Simulation summary

| compound | symmetry | case | functional | remark | result | expt. |
|---|---|---|---|---|---|---|
| MnFe3Ni | I4mm | - | DFT-HSE06 | - | calculated electronic band gap 0.00 eV | - |
| monoclinic Ga2S3 | Cc | Te substituting for Ga (site 1 of 2), 1 in 24 | DFT-r2SCAN | - | net spin magnetisation per cell 1 μB; maximum site-projected spin moment 0.248 μB | - |
| La6RhZn2 | P-62m | O_i^0 defect, 27-atom supercell, elemental reference states | DFT-r2SCAN | - | defect formation enthalpy ΔH_f -5.30 eV | - |
| Zr3VC2 | P63/mmc | Zr_i^0 defect, 36 atoms/cell | PBEsol+DMFT | not the ground state | maximum PM-phase persistent d-shell moment 2.039 μB; largest unscreened (instantaneous) d-shell local moment 2.718 μB | - |
| TiNiAl5 | R3m | - | DFT-r2SCAN | - | a-axis length 2.847 Å; length of lattice vector c 45.21 Å | - |
| KAuI4O12 | P1 | Sn_I defect (site 3 of 4), dopant: Sn, 8.33% | DFT-r2SCAN | - | net spin magnetisation per cell 1 μB; maximum site-projected spin moment 0.325 μB | - |
| CsNa2P | Pmmn | - | DFT-HSE06 | - | calculated largest eigenvalue gap in the neighborhood of the Fermi level 0.924 eV; calculated HOMO-LUMO gap 0.924 eV | - |
| H-type La2Si2O7 | P-1 | V_La^0 defect (site 2 of 4), 44-atom supercell, elemental reference states | DFT (LDA) | doubtful: it includes the strain energy of another functional's geometry | defect formation enthalpy ΔH_f 15.02 eV | - |
| Sr3GeO | Imma | Ge_i^0 defect, 30 atoms/cell | DFT-r2SCAN | - | max. displacement of host atoms 1.194 Å | - |
| NaPrS2 | Fddd | - | DFT-HSE06 | - | calculated electronic band gap 2.20 eV | - |
| V3TeSe | Cmcm | - | r2SCAN+D3(BJ) | - | mean density of states in a window of roughly ±0.4 eV centred on E_F 0.734 states/eV per atom | - |
| Li4Ba2Cd4SiGe3 | Cm | - | DFT-PBEsol | - | mean nearest-neighbour (NN) distance of germanium for a coordination number of 10 3.009 Å; mean nearest-neighbour (NN) distance of silicon for a coordination number of 10 2.991 Å | - |
| CuF3 | R-3c | S_F defect, 1/24 substitution | DFT-HSE06 | - | net spin magnetisation per cell 3 μB; maximum site-projected spin moment 1.209 μB | - |
| Hf4SbAs2P | P-6m2 | Ag_Sb defect, 1/4 substitution | r2SCAN+D3(BJ)+SOC | doubtful: it includes the strain energy of another functional's geometry | ΔE_sub 2.30 eV | - |
| Sb4STe5 | - | Bi substituting for Te (site 3 of 3) in a sheet, 1 in 10 | DFT-r2SCAN | doubtful: this method may have relaxed the cell to another structure than the given one | ΔE_sub 1.21 eV | - |
| Hf5TaC6 | - | film, in (010) orientation,, slab thickness ca. 15 Å, Miller indices {110} in the underlying cubic lattice, Si substitution at the outermost C positions | DFT-HSE06 | - | calculated electronic band gap 0.00 eV | - |
| MgYAu2 (10-10) surface | P63/mmc | 4.0 Å thick film | DFT-r2SCAN | doubtful | work function φ 3.48 eV | - |
| cubic perovskite SrFeO3 | - | - | DFT-r2SCAN | - | a-axis length 3.828 Å | a = 3.85 Å (perovskite) |
| Nb4GeC2Sb | P-6m2 | V_C^0 defect, 32-atom supercell, elemental reference states | DFT-HSE06 | doubtful: it includes the strain energy of another functional's geometry | defect formation enthalpy ΔH_f 2.14 eV | - |
| InGaAl2O6 (001) surface | C2/c | 7.8 Å thick film | DFT-r2SCAN | - | E_vac − E_CBM 5.02 eV | - |
| InGa3N2Sb2 | R3m | - | DFT-HSE06 | doubtful: it includes the strain energy of another functional's geometry | E_f 0.21 eV/atom | - |
| Nb2MoVS8 | Pmm2 | Vac_S^0 defect (next to 2 Mo and 1 Nb), 24 atoms/cell | HSE06+D3(BJ) | - | net spin magnetisation per cell 4.223 μB; maximum site-projected spin moment 1.425 μB | - |
| CuHgSI (010) surface | Pna21 | 8.3 Å thick film | DFT-HSE06 | - | calculated minimum direct energy gap 2.153 eV | - |
| AgC2N2H4S | P-1 | P_N defect (2-fold site), 1/12 substitution | DFT-HSE06 | - | ΔE_sub 1.36 eV | - |
| L12 VPt3 | - | Ge_V defect, 1/8 substitution | mBEEF | - | mean density of states in a window of roughly ±0.4 eV centred on E_F 0.796 states/eV per atom; spin polarization near E_F 51.39 %; maximum site-projected spin moment 1.878 μB | - |
| LaGa6 | P4/nbm | In_Ga defect (5-fold site), 1/24 substitution | r2SCAN+SOC | - | mean density of states in a window of roughly ±0.4 eV centred on E_F 0.231 states/eV per atom | - |
| In2B2As3Sb | Cm | - | DFT-r2SCAN | - | mean density of states in a window of roughly ±0.4 eV centred on E_F 0.143 states/eV per atom | - |
| Ba2Mg5Ag5 | Pmmm | - | DFT-r2SCAN | - | E_f -0.19 eV/atom | - |
| CuCdGaS3 | Cm | - | DFT-HSE06 | - | mean atomic volume 21.0 A^3/atom | - |
| cubic MgO2 | - | Ge_Mg defect, 1/16 substitution | SG4 | - | ΔE_sub 4.60 eV | - |
| InNbO4 | P2/c | Cd substituting for In, 1 in 4 | DFT-HSE06 | doubtful: it includes the strain energy of another functional's geometry | ΔE_sub 3.90 eV | - |
| W2Rh3Zn | P4/mmm | - | DFT-HSE06 | - | mean density of states in a window of roughly ±0.2 eV centred on E_F 0.407 states/eV per atom | - |